Computed values

| formula | symmetry | method | result |
|---|---|---|---|
| CaCo$_{3}$V$_{4}$O$_{12}$ | P1, No. 1 | r²SCAN+U | frequency of the highest phonon mode 775 cm-1; highest zone-centre LO frequency 760 cm-1; DOS-weighted average phonon frequency ω$_{av}$ 354 cm-1; first-moment Debye temperature 679 K; widest gap in the phonon density of states 24 cm-1; ZPE 65.8 meV per atom |
| InTeSe | P2$_{1}$/c, No. 14 | r²SCAN+rVV10 | ΔE$_{f}$ -0.4 eV/atom |